compound & symmetry & system & functional & remark & result \\
\hline
amorphous In-Ga-Zn-O (In:Ga:Zn = 5:1:6) & - & O atom (neighbours Zn at 1.94 Å (which has 3 O), Zn at 1.98 Å (4 O), Zn at 1.98 Å (4 O), In at 2.16 Å (5 O); 3.17 Å from the defect) at an O vacancy (charge +2; the missing O was bonded to 1 In and 2 Zn; nearest metals In at 2.2 Å, Zn at 2.7 Å, Zn at 2.8 Å, Zn at 2.8 Å and Zn at 3.0 Å) & r²SCAN with half a core hole & such values missed their lab check; a learned potential made the glass; includes a lasting rearrangement of the glass & O K-edge XAS onset shift vs. the same atom in the defect-free structure 0.04 eV; O K-edge XAS centroid shift vs. the same atom in the defect-free structure -0.04 eV \\
Co segregated at the Σ9 (221)[11̄0] symmetric tilt grain boundary in fcc Ir & - & 1 solute atom per 0.89 nm² & RPBE & only its sign in r2SCAN was checked against measurements & effect of solute on work of separation, per solute atom, Rice-Wang (positive = cohesion-enhancing, negative = embrittling), ground-state solute site on either fracture surface -0.19 eV \\
wurtzite AlN & P63mc & C on N's site next to Ga on Al's site, charge 0, spin 1/2, about C1 symmetry & HSE06 & - & sum of Al atomic spin populations 0.14 electrons; sum of C atomic spin populations 0.62 electrons; sum of Ga atomic spin populations 0.00 electrons; sum of N atomic spin populations 0.25 electrons \\
second transition state in the aqueous cleavage of the B-O bond of B(OH)2-OSi(OH)3 (a cluster model of borosilicate glass) by HF & - & 1 further explicit water, etchant at 1 mol/L, associative path; at this point: H transfer & ωB97M-V/SMD//B3LYP-D4 & - & Wiberg bond index (WBI) for the B-O bond to the departing group 0.76; intrinsic atomic orbital (IAO) charge on the B center 0.93 e; IAO atomic charge on the departing O atom -0.92 e \\
a-SiO₂ surface at a coverage of 4.1 OH/nm² & - & band of the rock of CH2 bonded to C and N (mixed with the rock of CH3 bonded to C; the lower in wavenumber of 2 such; 2 modes per cell) at the reacting site before the step O-H* + (O)2Hf(NEtMe)2* → (O)3Hf(NEtMe)* + HNEtMe (earlier: Hf(NEtMe)4 binds at O-H and loses NEtMe as HNEtMe, then the grafted group loses NEtMe as HNEtMe to another O-H), computational cell 1.5 nm² in area & r²SCAN+rVV10 & such values missed their lab check in r2SCAN+rVV10; one small patch, and a learned potential made the glass & intensity-weighted centroid of the harmonic frequencies 808 cm-1; harmonic wavenumber after deuteration (H → D) 595 cm-1 \\
zirconium carbide (ZrC) & Fm3̄m, cubic & solute Ge atoms, chemical-potential range limited by precipitation of the pure elements or by vacancies forming spontaneously, without other compounds as competing phases & r²SCAN & not checked against measurements & equilibrium interstitial diffusion activation energy Q in the Zr-rich limit, measured from its lowest-energy site 6.94 eV; equilibrium interstitial diffusion activation energy Q in the C-rich limit, measured from its lowest-energy site 5.79 eV \\
antiparallel bilayer CdI₂-type ZnI₂, sliding AbC AcB → AbC BaC & - & registry given bottom first, anions in caps & HSE06-D3(BJ) on r²SCAN+rVV10 geometries & not checked against measurements & shift in the vacuum electrostatic potential step, Δ(V_above − V_below) -9.9 mV; reversible 2D polarisation P_⊥ (half the absolute change in perpendicular dipole moment per unit area) 0.044 pC/m \\
the gas-phase protolysis WBr4F + HF → WBr3F2 + HBr & - & - & ωB97X-D3(BJ) & - & Δ‡S at 298 K and 1 bar (doublet PES, referenced to separated reactants) -142.5 J/(mol K); ZPE correction to the doublet barrier height measured from the isolated reactants -4.5 kJ mol⁻¹ \\
wurtzite GaN & P6₃mc, hexagonal & (Fᵢ–Fe_{Ga}) defect complex, total spin moment of 4 μB in the 0 charge state and 5 μB in the -1 charge state & r²SCAN + one-dimensional multiphonon theory with HSE06 coupling & the same atoms are lower as another defect; other routes probably dominate; such values missed their lab check badly, and real capture can be far faster & direct multiphonon-emission cross section for conduction-band electron capture at 300 K, q = 0 2.6e-17 cm² \\
bare alpha-Al₂O₃ (11̄02) & - & S atom (bonded to H and C, and to Al of the surface; donating an H bond to O) of intact adsorbed EtSH, at a coverage of 0.82/nm² & HSE06 ΔSCF on r²SCAN+rVV10 geometries & not checked against measurements; at best metastable, as a reacted form is lower & S 2p3/2 core-level shift (CLS) referenced to S bonded to H and C in gas-phase C2H5SH -0.33 eV \\
reaction Ru(C6H6)(tmm)* → Ru(C6H6)* + tmm* on Ru(0001) precovered with 3.1 tmm per nm² & - & 1.59 nm² cell, tmm: trimethylenemethane & harmonic transition-state theory on optB88-vdW//rev-vdW-DF2 & the same calculation in rev-vdW-DF2 missed its lab check on clean surfaces' barriers; only an estimate, as no saddle converged; may be too fast, as any rise to the separated fragments isn't counted & log10(k_f/s⁻¹) at 200 °C -55.4; log10(k_f/s⁻¹) at 300 °C -43.3; log10(k_f/s⁻¹) at 400 °C -34.9; decadic logarithm of the reactive sticking coefficient at 300 °C in the absence of blocking by the layer -54.3 \\
aqueous-phase hydrolysis of the Si-O linkage by water in the Si(OH)₂F-OSiH₃ cluster representing SiO₂ & - & neat H₂O, associative path, 2 added explicit H₂O & ωB97M-V/SMD//B3LYP-D4 & this method missed its lab check & E_el(INT3, adduct) − E_el(separated reactants) -15.2 kJ mol⁻¹; electronic energy change from the isolated reactants to the fourth TS (cleavage of the silicon–oxygen bond) -11.7 kJ mol⁻¹; ΔE_el(separated reactants → product complex) -35.4 kJ mol⁻¹ \\
V_O defect in the vicinity of the interface between HfO₂/SiO₂ and Si₀.₇₅Ge₀.₂₅(001) coherently strained to Si & - & 1.2 Å into the amorphous SiO2 from interface 1, the upper (001) face of Si0.75Ge0.25 against SiO2, total charge 0, reaction: Si-Si + HF → Si-F + H-Si & RPBE & one path at one site in one model; may include a change elsewhere in the stack; not checked against measurements & E_a,fwd 1.19 eV; backward barrier 2.55 eV; energy change of the reaction (products minus reactants) -1.36 eV \\
amorphous In-Zn oxide (In:Zn = 1:3) & - & O atom (bonded to 1 In and 3 Zn; 2.73 Å from the defect) at interstitial H (charge +1; as a hydroxyl; nearest metals Zn at 2.4 Å, Zn at 2.4 Å, Zn at 2.6 Å, In at 2.6 Å and In at 2.9 Å) & r²SCAN & such values missed their lab check; a learned potential made the glass & ¹⁷O quadrupolar coupling constant C_Q 1.19 MHz; EFG asymmetry parameter η 0.55 \\
pristine m-ZrO₂(001) & - & ordered monolayer of the phosphonic acid C10H6F17O3P (R-PO(OH)2 → RPO3H* + H*, R = 1H,1H,2H,2H-perfluorodecyl, H* on a surface anion) & BEEF-vdW on rev-vdW-DF2 geometries & this kind of calculation missed its lab check; at one density or more, protons moved, so the layer isn't quite the equation's product; at one density or more, includes a rearrangement of the surface; at one density or more, the reference surface relaxed to a lower form & grafting density giving the lowest per-molecule energy (of 1.86, 2.48 and 3.73) 1.86 molecules/nm² \\
amorphous In-Ga-Zn-O (In:Ga:Zn = 3:2:1) & - & O atom (bonded to 2 In and 1 Ga; 3.61 Å from the defect) at interstitial H (charge -1; as H on metal; nearest metals In at 1.8 Å, Ga at 1.9 Å, Ga at 2.3 Å, In at 2.6 Å and Ga at 3.7 Å) & r²SCAN & such values missed their lab check; a learned potential made the glass; usually not the lowest form at this charge; includes a lasting rearrangement of the glass; the sign means little, as η is near 1 & ¹⁷O quadrupolar coupling constant C_Q -4.78 MHz; EFG asymmetry parameter η 1 \\
a bilayer of BiTeCl (Cl-Bi-Te from the bottom) on BiTeCl (Te-Bi-Cl from the bottom) in AbC AcB stacking & - & sites lettered from the bottom, anions in capitals & rev-vdW-DF2 & not checked against measurements & electrostatic potential offset between vacuum plateaus (top minus bottom) -46.0 mV; rigid-layer shear mode frequency 14.9 cm-1; interlayer breathing mode frequency in the rigid-layer approximation 23.0 cm-1; atom-averaged electrostatic potential of the upper layer minus that of the lower layer -47.1 mV \\
dissociation SiH₂I₂* → SiH₂I* + I* on the Ni-terminated δ-Ni₂Si(100) surface (axis setting b < a < c) precovered with 22.9 Ni atoms per nm² & - & slab area 1.05 × 10⁻¹⁴ cm² per cell & r²SCAN+rVV10//rev-vdW-DF2 & the same calculation in rev-vdW-DF2 missed its lab check on clean surfaces' barriers; may include the slab's own magnetism; it may split as it lands; the saddle is mainly another motion than the bond's breaking; further bonds break past the saddle & activation barrier relative to the adsorbed reactant 0.11 eV \\
one Xe atom on free-standing graphene with a six-atom hole (one ring) & - & at the transition state for passing through & RPBE-D3(0) on r²SCAN+rVV10 geometries & - & max. antiparallel local moment (PAW sphere, absolute value) 0.49 Bohr magnetons; maximum local moment magnitude, PAW-sphere integrated 0.49 Bohr magnetons \\
unpassivated (110) face of rutile-structured TiO₂ & - & ordered monolayer of the carboxylic acid C12H22O2 (R-COOH → RCOO* + H*, R = undec-10-enyl, H* on a surface anion), 3.49 molecules/nm², 2 per cell & BEEF-vdW on rev-vdW-DF2 geometries & not checked against measurements; sensitive to the slab's thickness; protons moved, so the layer isn't quite the equation's product & ΔE_rxn per molecule (vs uncoated surface + gas, negative if favourable) -1.84 eV \\
OsAl & Pm-3m & free-standing 0.64 nm thick (110) film, 3 atomic layers & RPBE on rescaled r²SCAN geometries & this method missed its lab check on elements' work functions & workfunction ϕ 4.71 eV \\
one S atom on free-standing monolayer h-BN with a 21.8° tilt boundary of pentagons and heptagons, with B-B bonds & - & the relaxed defect's two sides differ, and one is called the upper & rev-vdW-DF2 on r²SCAN+rVV10 geometries & r2SCAN+rVV10 missed the one such barrier measured; bonds of the sheet break open; a lower site may be missing; the atom probably desorbs more easily than it passes; partly strain, at r2SCAN+rVV10's lattice constant & penetration barrier from the upper side, relative to the initially adsorbed state 4.67 eV; E_b (from below, from the landing site) 3.65 eV \\
O dangling bond (backed by two Hf) near the interface of amorphous HfO₂ on monolayer MoS₂ & - & distance from interface 2 into the amorphous HfO₂: 1.4 Å & HISS & one site in one model; the same calculation in HSE06 missed its lab check & E_t − E_V (+1/0, ML MoS₂) 0.33 eV; E_t − E_V (0/-1, ML MoS₂) 0.52 eV \\
amorphous In-Ga-Zn-O (In:Ga:Zn = 1:3:2) & - & O atom (neighbours Ga at 1.88 Å (which has 5 O), Zn at 1.99 Å (4 O), Ga at 2.09 Å (4 O), In at 2.24 Å (6 O); 3.84 Å from the defect) at interstitial H (charge -1; as H on metal; nearest metals Ga at 1.8 Å, In at 1.9 Å, Ga at 3.1 Å, Ga at 3.3 Å and Ga at 3.3 Å) & HSE06 on r²SCAN geometries & such values missed their lab check; a learned potential made the glass; usually not the lowest form at this charge; includes a lasting rearrangement of the glass & ¹⁷O quadrupolar coupling constant C_Q 2.93 MHz; EFG asymmetry parameter η 0.66 \\